{"compound": "MgZnO2", "space_group": "R-3m", "system": "ε_[1-100] = -1.6%, uniaxial", "method": "rev-vdW-DF2", "volume [Å³/atom]": 10}
{"compound": "RbN2", "space_group": "I4/mmm", "system": "-1.5% biaxial strain in the (100) plane", "method": "PET-OMat-S (machine-learned potential)", "volume [Å³/atom]": 23}